PBEsol ΔSCF on r2SCAN+rVV10 geometries run on clean rutile TiO2(110) surface, Cl atom (in Cl3Ti; bonded to Ti) of the adsorbed product of the step TiCl4 → TiCl3* + Cl*, surface coverage 0.87 nm⁻² (remark: its lab check passed, but had no case like this; the product may have lower forms) finished: Cl 2p3/2 binding energy (referenced to the vacuum level of the adsorbate-free surface, calibrated to one measured line) = 204.13 eV
ωB97M-V/SMD//B3LYP-D4 with no outer waters run on [Zr(C6H5O3)(OH)(H2O)4]²⁺(aq), pentagonal bipyramidal, singlet, ligand bound by 1 carbonyl O and 1 phenolic O; ligand, in any protonation state: maltolate finished: partial charge on Zr from IAO population analysis = 1.76 e, intrinsic atomic orbital charge on the maltolate ligand = -0.26 e, IAO group charge averaged over the water ligands = 0.21 e, net charge of the coordinated OH group in the intrinsic atomic orbital basis = -0.33 e, partial charge on the most positive H atom from intrinsic atomic orbital analysis = 0.448 e
DFT (r2SCAN) run on NiSi2 (space group Fm-3m), chromium impurity atoms dissolved, element-rich limits at μi = μi(pure element) or where a vacancy formation energy reaches zero, other compounds neglected (remark: not checked against measurements) finished: activation energy for interstitial diffusion at equilibrium under Ni-rich conditions, referenced to the most stable site = 5.11 eV, activation energy for interstitial diffusion at equilibrium under Si-rich conditions, referenced to the most stable site = 5.16 eV
binary-encounter-Bethe (BEB) theory on G0W0 levels//ωB97X-D3(BJ) run on gaseous EtCOMe, name: 2-butanone (remark: not checked against measurements) finished: Maxwellian electron-impact ionization rate coefficient at Te = 2 eV = 1.7e-16 m³/s, Maxwellian electron-impact ionization rate coefficient at Te = 3 eV = 1.6e-15 m³/s, Maxwellian electron-impact ionization rate coefficient at Te = 5 eV = 1.3e-14 m³/s, Maxwellian electron-impact ionization rate coefficient at Te = 10 eV = 7.5e-14 m³/s
ωB97M-V/SMD//B3LYP-D4 run on first transition state in the aqueous cleavage of the Sc-O bond of Sc(OH)2(H2O)-OSi(OH)3 (a cluster model of a silicate of Sc) by HF2⁻, 3 further explicit waters, etchant at 1 mol/L, a path on which the metal first binds the new group; at this point: Sc-F forms finished: bond order (Wiberg) of the Sc–O linkage to the departing fragment = 0.65, central Sc atomic charge (IAO) = 1.35 e, IAO charge on the leaving O = -1.01 e, Sc-F Wiberg bond order (forming bond) = 0.15
HSE06 on r2SCAN geometries run on amorphous Ga-Zn mixed oxide with a molar Ga-to-Zn ratio of 2:1, O atom (bonded to 2 Ga and 1 Zn; 3.64 Å from the defect) at an O vacancy holding one H (charge +1; as H on metal; the missing O was bonded to 2 Ga and 1 Zn; nearest metals Ga at 1.7 Å, Zn at 1.8 Å, Ga at 3.0 Å, Zn at 3.3 Å and Ga at 3.5 Å) (remark: such values missed their lab check; a learned potential made the glass) finished: C_Q(¹⁷O) = 5.78 MHz
LAK on r2SCAN geometries run on amorphous In-Zn oxide (In:Zn = 1:5), Zn atom (bonded to 4 O; 2.74 Å from the defect) at interstitial H (charge -1; as a hydroxyl; nearest metals Zn at 2.4 Å, Zn at 2.5 Å, Zn at 2.7 Å, Zn at 2.8 Å and Zn at 2.8 Å) (remark: such values missed their lab check; a learned potential made the glass; it may ionize in a larger cell; metals trap two of the electrons, and in HSE06 such forms are almost never as stable as charge +1) finished: ⁶⁷Zn NMR quadrupolar coupling parameter C_Q = -25.3 MHz
DFT (r2SCAN) run on Pd2Si (space group P-62m), Cl_i, ground-state interstitial configuration, 9 Pd + 2 Si nearest neighbours of Cl, Si host atoms displaced from ideal positions, HCl source with H2 by-product (remark: not checked against measurements) finished: dissolution energy neglecting zero-point vibrations = 3.12 eV, heat of solution with zero-point correction = 3.10 eV
r2SCAN+rVV10 run on single V atom on freestanding 1T-HfSe2 monolayer with one Se vacancy in the top Se layer (remark: this method missed its lab check; may not be converged) finished: transition-state energy for penetration relative to the free atom = -1.40 eV, transition-state energy for passing through the sheet, relative to bulk V = 3.51 eV, transition-state energy for passing through the sheet, relative to an adatom on the pristine sheet = 1.61 eV
DD-PBE0 on HSE06 geometries run on ZnGaInO4 (space group P2/m), Li_Zn-Zn_Ga associate, Ga and Zn ordered in rows, charge -1, spin 1/2, about C1 symmetry, nucleus: Ga with 4 O at 1.83 to 1.88 Å, 2.65 Å from the atom with the most spin finished: CQ(⁶⁹Ga) = 13.0 MHz, net spin within the atom's Voronoi cell = -0.002 electrons
DFT-LDA run on perovskite modification of KTaO3, (110) film at 0% biaxial strain, space group Pm-3m, pseudocubic axes a ≤ b, single domain at 0 K and fixed strain (remark: the same calculation in r2SCAN+rVV10 missed its lab check; the soft mode is very sensitive to the pseudopotentials) finished: large-signal out-of-plane permittivity over ±1 MV/cm = 130, induced out-of-plane polarisation at a field of 1 MV/cm = 11.39 μC/cm², capacitive energy density at 1 MV/cm (E ⊥ film plane) = 5.10 J/cm³
harmonic transition-state theory on optB88-vdW//rev-vdW-DF2 run on decomposition of chemisorbed or physisorbed Hf(NH3)F3 to surface-bound Hf(NH2)F3 and H on Hf/N-terminated HfN(100) (remark: the same calculation in rev-vdW-DF2 missed its lab check on barriers; the barrier may be too low, as DFT didn't follow the whole path) finished: log₁₀ of the forward rate constant kf (s⁻¹) at 200 °C = 12.3, log₁₀ of the forward rate constant kf (s⁻¹) at 300 °C = 12.3, log₁₀ of the forward rate constant kf (s⁻¹) at 400 °C = 12.3, lg(k_rev/s⁻¹) at 300 °C, site-normalised, unit coverages = -1.9
harmonic transition-state theory on RPBE//rev-vdW-DF2 run on decomposition of chemisorbed or physisorbed RuHCl(CO)3 to surface-bound RuCl(CO)3 and H on Al/Ru-terminated RuAl(110) finished: log₁₀ of the forward rate constant kf (s⁻¹) at 200 °C = 13.0, log₁₀ of the forward rate constant kf (s⁻¹) at 300 °C = 13.1, log₁₀ of the forward rate constant kf (s⁻¹) at 400 °C = 13.1, lg(k_rev/s⁻¹) at 300 °C, site-normalised, unit coverages = 7.7
PBEsol ΔSCF on r2SCAN+rVV10 geometries run on bare InAs(110), C atom (in C2H6N; bonded to 3 H and N; one of 2 alike) of the adsorbed product of the step SiMe3(NMe2) → SiMe3* + NMe2*, coverage 0.64 per nm² (remark: not checked against measurements; the product may have lower forms) finished: C 1s core-level shift (CLS) from the C site with 3 H and one N as nearest neighbors in an isolated DMATMS molecule = -1.63 eV
ωB97M-V/C-PCM//B3LYP-D4 run on the aqueous oxidation of the Ga-Sb bond of GaCl2(H2O)-SbH2 (a cluster model of GaSb) by Br2, 3 further explicit waters, etchant at 1 mol/L, multistep oxidation (remark: this method missed its lab check; a deeper minimum may come first, from which it would be higher; rough, as its top isn't a saddle; the metal has fewer neighbors than in many solids, so may react far more easily than its film; the metal may hold too few waters; ωB97M-V's barriers on metals are below measured ones) finished: largest free energy barrier at 25 °C measured from the reactants or any preceding minimum = 4.8 kJ/mol, log10 of the reaction rate per bond in 1/s from the Eyring equation at 25 °C with 1 M etchant = 12.0
DFT-LDA run on polar orthorhombic (Pca21) HfO2 with La on 12.5% of the cation sites and compensating vacancies on 3.12% of the O sites, with the dopants filling adjacent cation planes in turn, normal to the polar phase's a axis, stress-free, Hf28La4O62 cell (remark: not checked against measurements) finished: a-axis lattice parameter = 5.227 Å, lattice constant b = 5.066 Å, c-axis length = 5.066 Å
r2SCAN+rVV10 run on one In adatom on adsorbate-free wurtzite ZnO(10-10) (remark: may depend on the cell and k-mesh) finished: distance to the closest O atom at the energetically most favorable site = 2.30 Å, height h at the preferred adsorption site, above the top atom of the clean surface = 1.80 Å, QTAIM (Bader) charge at the minimum-energy site = 0.74 e, adatom local spin magnetic moment, magnitude, by Hirshfeld analysis at the energetically most favourable site = 0.03 μ_B
RPBE//rev-vdW-DF2 run on surface reaction CH3CHCH2(ads) → CH3CHCH(ads) + H(ads) on ScSi(010) with mixed Sc/Si termination (c < a < b) (remark: not checked against measurements) finished: ΔE of reaction with adsorbates at infinite separation = -0.17 eV
RPBE on rescaled PBEsol geometries run on Co (space group P63/mmc), freestanding 1.84 nm thick membrane with (11-20) surface orientation, made, 15-layer slab (remark: a lower magnetic state may have been missed) finished: maximum atomic magnetic moment = 1.91 μ_B, minimum local magnetic moment (negative if antiparallel to the largest) = 1.64 μ_B, summed site magnetic moments Σm_i per 30-atom cell = 50.78 μ_B
hybrid DFT (HSE06) run on an O vacancy with added H near the interface of amorphous Al2O3 on β-Ga2O3(-201), 0.7 Å into the amorphous Al2O3 from interface 2 (remark: one site in one model) finished: net magnetic moment (spin only) in charge state +1 = 0.00 μ_B, distance from the H atom to its nearest bonded neighbor, Ga, in the +1 charge state = 1.715 Å, net atomic charge on the H atom from IAO population analysis, charge state +1 = -0.21 e
LAK on r2SCAN geometries run on amorphous multicomponent oxide with In, Ga and Zn cations in a mole ratio of 3:2:1, Ga atom (bonded to 5 O at 1.84 to 2.13 Å), pristine structure from quench run 3 (remark: such values missed their lab check; a learned potential made the glass) finished: ⁷¹Ga quadrupolar coupling constant C_Q = -25.6 MHz
r2SCAN-D4/SMD//B3LYP-D4 run on Si–Si bond cleavage in Si(SiH3)2F-SiH3 (a cluster model of silicon) via acid hydrolysis with aqueous H3O⁺, 3 additional explicit H₂O, etchant at 1 mol L⁻¹, associative reaction path (remark: this method missed its lab check; the change with temperature is unreliable; probably too high, as the hydronium must stay beside the bond) finished: log10 of the reaction rate per bond in 1/s from the Eyring equation at 80 °C with 1 M etchant = -12.8, log10 of the reaction rate per bond in 1/s from the Eyring equation at 160 °C with 1 M etchant = -10.1
ωB97M-V/SMD//B3LYP-D4 run on water attack facilitated by NH3(aq) on the SiN_x model cluster Si(NH2)(OH)2-N(SiH3)2 with rupture of the Si–N bond, 3 additional explicit H₂O, etchant at 1 mol L⁻¹, associative reaction path (remark: this method missed its lab check) finished: electronic energy of the third intermediate (an adduct) with respect to the isolated reactants = -11.5 kJ/mol, electronic energy of the fourth transition state relative to the separated reactants (Si-N breaks and H transfer) = -11.0 kJ/mol, electronic energy ΔE of the product complex referenced to the free reactants = -98.0 kJ/mol
PBE0-D3(BJ)/SMD//B3LYP-D4 run on Mo–O bond cleavage in MoO2(OH)-OMoO2OH (a cluster model of MoO3) by HCl in aqueous solution, 3 more waters included explicitly, 1 mol dm⁻³ etchant with its components already associated, metal first takes up the new ligand (remark: this method missed its lab check; the metal has fewer neighbors than in many solids, so may react far more easily than its film; the metal may hold too few waters; ωB97M-V's barriers on metals are below measured ones; forms with a further bridge, which can be much lower, were left out) finished: largest free energy barrier at 25 °C measured from the reactants or any preceding minimum = 44.4 kJ/mol, log10 of the reaction rate per bond in 1/s from the Eyring equation at 25 °C with the preassociated etchant complex at 1 M = 5.0